RuAg4 (space group No. 166) was studied in optB88-vdW, where its formation enthalpy equals 0.25 eV per atom.
CaCu2SiP (space group No. 107) was studied in PBEsol (remark: without LO-TO splitting), where its ω_max(Γ) equals 442 cm^-1.
AuAlS2 (space group R-3m) was studied in AFQMC, where its cohesive energy equals 4.186 eV per atom.
SnGeHfO6 (space group No. 149) was studied in r²SCAN, where its electron band mass equals 0.28 m_e.
titanium aluminide (space group No. 227) was studied in PBEsol, where its minimum optical phonon frequency ω_min at the Γ point (imaginary modes negative) equals 199.2 cm^-1.
Ca2Cu2AsSb (space group P-6m2) (+1.2% biaxial strain in the (10-10) plane) was studied in r²SCAN, where its DOS within ~0.2 eV of EF equals 0.144 states/eV per atom, its elastic strain energy equals 2.390 meV per atom and its average of the two in-plane principal stresses (tension taken as positive) equals 1.441 GPa.
Within LAK, Li3TaS3Te (space group No. 160) is found to have a theoretical band gap Eg of 3.03 eV.
MgHfNiZn (space group No. 216) was studied in r²SCAN, where its formation enthalpy equals -0.25 eV per atom.